r2SCAN+rVV10 run on LiF(100), ligand transfer F* + SiI(CH3)3 → I* + SiF(CH3)3, which hands I to a top Li atom (originally bonded to 5 F), 1.18 nm² cell finished: I-Li separation at the saddle point (bond formed in the reaction) = 2.78 Å, Si-F separation at the saddle point (bond formed in the reaction) = 1.89 Å, Si-I separation at the saddle point (bond broken in the reaction) = 2.86 Å, F-Li separation at the saddle point (bond broken in the reaction) = 2.43 Å, lower bound on the barrier's imaginary frequency along the reaction coordinate at the transition state = 91 cm-1